Simulation summary

Q: What does r²SCAN give for a neutral Pd vacancy defect in La₄PdSi₃ (Pmm2)?
A: The change of the net moment by a vacancy is -1.48 μB.

Q: What does HSE06 give for a neutral O vacancy defect in Ga₄Al₂O₉ (P-3c1)?
A: The change of the net moment by a vacancy is 0.00 μB.

Q: What does r²SCAN give for a neutral Ba vacancy defect in Ba₃Si₆O₁₂N₂ (P-3)?
A: The change of the net moment by a vacancy is 0.15 μB.

Q: What does r2SCAN+rVV10 give for a neutral Te vacancy defect in Sb₃Te (Cmcm)?
A: The change of the net moment by a vacancy is 0.00 μB.

Task: estimate the r²SCAN result for a neutral O vacancy defect in pucherite (bismuth vanadate).
Answer: change of the net moment by a vacancy 2 μB

Task: estimate the r²SCAN result for a neutral Sn vacancy in HoPdSn (P-62m) (remark: 4f moments left out).
Answer: change of the net moment by a vacancy 0.00 μB

Task: estimate the r2SCAN+U result for a neutral Cr vacancy in GdCrTeO6 (P-31c).
Answer: change of the net moment by a vacancy 2 μB

Q: What does r²SCAN give for a neutral O vacancy defect in Rb₂RuO₄ (rubidium ruthenate) (Pnma)?
A: The change of the net moment by a vacancy is 0.00 μB.

Task: estimate the r2SCAN+U result for a neutral vanadium vacancy defect in NaMgVO₄ (Pnma).
Answer: change of the net moment by a vacancy 1 μB

Task: estimate the r2SCAN+rVV10 result for a neutral Te vacancy in ScInTe3 (Cmc21).
Answer: change of the net moment by a vacancy 0.00 μB

Task: estimate the r²SCAN result for a neutral N vacancy defect in YMoN₃ (C2/c).
Answer: change of the net moment by a vacancy 1 μB

Q: What does r²SCAN give for a neutral Cu vacancy defect in Cu₂HgSnTeSe₃ (Cm)?
A: The change of the net moment by a vacancy is 0.00 μB.

Q: What does r²SCAN give for a neutral O vacancy defect in Y₂IrO₆ (P2₁/c)?
A: The change of the net moment by a vacancy is 2.59 μB.

Q: What does r²SCAN give for a neutral N vacancy in Zr8C3N4 (C2/m)?
A: The change of the net moment by a vacancy is 0.00 μB.

Q: What does r²SCAN give for a neutral Ga vacancy defect in BaGa₂As₂ (P2₁/c)?
A: The change of the net moment by a vacancy is 1 μB.

Task: estimate the r²SCAN result for a neutral In vacancy in InTi3N2 (P63/mmc).
Answer: change of the net moment by a vacancy 0.00 μB